DFT results

Compound, Space group, Functional, Remark, ΔE_mix vs. Cmmm Ca2Cu3O5 and Cmmm Ca2Co3O5 [meV atom⁻¹]
Ca2 Co2 Cu1 O5, Amm2, MACE-MPA-0 (machine-learned potential), doubtful: the cell and its end members may not have kept one structure, -3.201